| Compound | Space group | System | Method | Density of states within about 0.4 eV of the Fermi energy [states/eV per atom] | E − E(Imm2 ordering) [meV/atom] |
|---|---|---|---|---|---|
| In₂GaAsSb₂ | No. 12 | C2 site ordering, fraction of unlike pairs = 50% | PBEsol | 0.506 | -3.939 |